Formula & System & Method & Remark & Result \\
\hline
hexagonal La$_{2}$O$_{3}$(0001) + 3.3 HCl/nm² (adsorbed on the bare surface) & 1.20 nm² cell & r²SCAN+rVV10 & a rebuilt layer, which a real surface needn't reach & surface-modification-induced change in vacuum level relative to the electrostatic potential at the slab center 0.75 eV \\
amorphous gallium zinc oxide with an atomic Ga:Zn ratio of 1:2 & O atom (neighbours Ga at 1.91 Å (which has 4 O), Zn at 2.00 Å (4 O), Zn at 2.00 Å (4 O), Zn at 2.04 Å (4 O)), defect-free, quenched sample 5 & r2SCAN & not checked against measurements; a learned potential made the glass & initial-state O 1s core-level shift (CLS) from the mean O binding energy in the defect-free film 0.45 eV \\